At the r2SCAN+D3(BJ) level, SrHOCl (P6_3mc, No. 186) shows a wavenumber of the lowest-lying optical phonon at the Brillouin zone centre (negative if imaginary) of 49.62 cm-1, a relative permittivity εr (electronic contribution, averaged over directions) of 2.655, a long-wavelength index of refraction (isotropic average) of 1.629 and a signed birefringence (nε − nω) of -0.018.

According to PBEsol, La3YLu2Se3S3 (Cm, No. 8) has a wavenumber of the lowest-lying optical phonon at the Brillouin zone centre (negative if imaginary) of 75.21 cm-1.

At the PBEsol level, Ta2RuNiSn2 (I-42d, No. 122) shows a wavenumber of the lowest-lying optical phonon at the Brillouin zone centre (negative if imaginary) of 85.15 cm-1.

According to HSE06, nickel germanide (Pmmn, No. 59) (cell parameters taken from NiSi) has a wavenumber of the lowest-lying optical phonon at the Brillouin zone centre (negative if imaginary) of 147.5 cm-1.

At the SevenNet-l3i5 (machine-learned potential) level, KMg4SbBi2 (P4/mmm, No. 123) shows a wavenumber of the lowest-lying optical phonon at the Brillouin zone centre (negative if imaginary) of 25.75 cm-1.

At the PBEsol level, Cu2InGaSe2Te2 (C2, No. 5) (under biaxial strain of +3% in the (001) plane, other dimensions fixed) shows a wavenumber of the lowest-lying optical phonon at the Brillouin zone centre (negative if imaginary) of 56.53 cm-1.

According to PBEsol, MoRu2Cu (I4/mmm, No. 139) has a wavenumber of the lowest-lying optical phonon at the Brillouin zone centre (negative if imaginary) of 136.7 cm-1, a phonon resistivity ρph perpendicular to c at T = 300 K of 25.13 μΩ·cm, a phonon contribution to the c-axis resistivity at 300 K of 23.38 μΩ·cm, an electron-phonon coupling strength λ of 0.765 and a mean free path of electrons at 300 K of 2.950 nm.

At the r²SCAN level, La2Br4ICl (Amm2, No. 38) (4 GPa) shows a wavenumber of the lowest-lying optical phonon at the Brillouin zone centre (negative if imaginary) of 60.42 cm-1, a relative permittivity εr (electronic contribution, averaged over directions) of 4.670 and a long-wavelength index of refraction (isotropic average) of 2.161.